First-principles data

crystal & system & method & remark & formation energy relative to 0.5 perovskite BaTiO3 + 0.5 perovskite LaGaO3 [meV per formula unit] \\
\hline
perovskite BaTiO3 with 4 La for Ba and 4 Ga for Ti in 8 formula units & one quasi-random cell, stress-free & GGA-PBEsol & not checked against measurements & 55.4 \\